Simulation summary

LiAg3Cl4 (space group I-42m) by MACE-MPA-0+D3(BJ) (machine-learned potential) -> G_VRH 1.27 GPa, VRH Young's modulus 3.76 GPa, C11 33.66 GPa, C12 33.07 GPa, C13 30.97 GPa, C33 32.59 GPa
TaIr8 (space group I4/mmm) by SevenNet-l3i5 (machine-learned potential) -> G_VRH 114.2 GPa, VRH Young's modulus 307.4 GPa, C11 510.1 GPa, C12 189.2 GPa, C13 286.7 GPa, C33 446.0 GPa
ordered Ba0.5Sr0.5Al2O4 (space group P1) by rigid-ion Morse (force field) -> G_VRH 35.63 GPa, VRH Young's modulus 90.68 GPa, highest phonon frequency at q = 0 for the cell used in the calculation 877.8 1/cm, ν (Hill average) 0.272, polycrystalline longitudinal sound velocity 5.381 km/s, aggregate shear-wave velocity VS 3.009 km/s
MoPd3Se8 (space group R-3) by SevenNet-l3i5 (machine-learned potential) -> G_VRH 15.35 GPa, VRH Young's modulus 43.48 GPa, highest phonon frequency at q = 0 for the cell used in the calculation 191.0 1/cm, enthalpy of mixing ΔH_mix from the Pa-3 end members PdSe2 and MoSe2 -14.97 meV atom⁻¹, ν (Hill average) 0.416, polycrystalline longitudinal sound velocity 3.878 km/s